Simulation summary

NaSrIrH6 (sodium strontium iridium hydride) (space group P3m1, trigonal) by hybrid DFT (HSE06) → calculated smallest direct gap 4.092 eV
BaSrCdSb2 (barium strontium cadmium antimonide) (space group Cmc2_1, orthorhombic) by DFT-PBEsol → lowest optical phonon at the zone centre (negative if imaginary) 49.62 cm⁻¹